Computed values

| crystal | system | method | remark | energy change on adsorption of the intact reactant (negative if bound) [eV] | ΔE_rxn from isolated reactants to product [eV] |
|---|---|---|---|---|---|
| a-SiO₂ surface with OH coverage of 4.1 nm⁻² | etch step (*O)3SiF + HBr(g) → (*O)2SiBrF + *OH (HBr breaking the Si-O back bond), Si site with initial bond lengths Si-F 1.58 Å and Si-O 1.60, 1.61, 1.63 Å, breaking the 1.63 Å bond, 1.45 nm² cell | HSE06-D3(BJ)//r²SCAN+rVV10 with a CCSD(T) cluster correction | not checked against measurements; one patch of a glass that a learned potential made; one site of one small amorphous model; the reference surface relaxed to a lower form; the surface is metastable, as it has a lower form | -0.32 | -0.53 |